{"formula": "LiHBrCl", "sg": "Cm", "xc": "r²SCAN+rVV10", "electron mass (at 2° from c) [m_e]": 0.28, "electron mass (along b) [m_e]": 0.62, "electron mass (at 2° from the normal to the bc plane) [m_e]": 0.65}